- Ba2 Co1 O2 S2 Zn1 (space group P3m1), +1.2% biaxial strain in the (0001) plane: DFT-r2SCAN orientationally averaged effective hole mass (harmonic average) 2.998 m_0, max. atomic spin moment ms 2.510 μB, total energy per atom referenced to zero strain 1.899 meV atom⁻¹, half-trace of the in-plane stress tensor (compression negative) 1.248 GPa